Simulation summary

Compound	Case	Theory	Carbon-lanthanum distance in the transition-state geometry, for the bond that forms [angstrom]	Aluminum-fluorine distance in the transition-state geometry, for the bond that forms [angstrom]	Al-C separation at the saddle point (bond broken in the reaction) [angstrom]	Lower bound on the magnitude of the transition-state imaginary frequency [cm^-1]
(0001)-oriented LaF3 surface	ligand transfer F* + AlCl(CH3)2 → CH3* + AlFCl(CH3), which hands CH3 to a top La atom (originally bonded to 9 F; already with 2 CH3 in place of as many F), simulation cell with a 1.33 nm² cross-section parallel to the surface	r2SCAN+rVV10	2.83	1.78	2.59	327